FrRaCrF₅ (space group Pmmm, orthorhombic)
functional: r²SCAN+U+rVV10
volume: 20.1 Å³ per atom

Li₂Y₃Mn₂Te₈ (space group R3̄m, rhombohedral)
functional: PBE
volume: 32.4 Å³ per atom

bismuth copper oxytelluride (space group P4/nmm, tetragonal)
functional: r²SCAN+D4
volume: 19.3 Å³ per atom

Na₂FeON (space group I2₁2₁2₁, orthorhombic)
functional: r2SCAN
volume: 12.6 Å³ per atom